With HISS, we obtain for a Ti_Ga center in gallium arsenide (GaAs) (overall spin moment 1 μB when the defect charge is 0, 2 μB when it is -1) an offset ΔQ of the potential energy curve minima for charge states 0 and -1 of 1.38 amu^½ Å and a largest atom displacement on changing charge state, 0/-1 of 0.04 Å.
Calculations on a Hf atom (in C9H24HfN3O3; bonded to 3 N, and to 2 O of the surface) of the adsorbed product of the step O-Hf(NEtMe)3* + O3 → O-Hf(NEtMe)2(NMeCHMe-OOOH)* (earlier: Hf(NEtMe)4 binds at O-H and loses NEtMe as HNEtMe) on silanol-terminated SiO2 (α-cristobalite, (101) face) with 4.9 single ≡Si–OH sites per nm² (θ = 0.61 nm⁻²) with PBEsol ΔSCF on r2SCAN+rVV10 geometries (remark: its lab check passed, but had no case like this; its calibration, in a metal, may not carry over; the product may have lower forms; less sure for a transition metal in a compound) yield an E_B(Hf 4f7/2) (adsorbate-free surface E_vac = 0, calibrated to one experimental line) of 20.65 eV.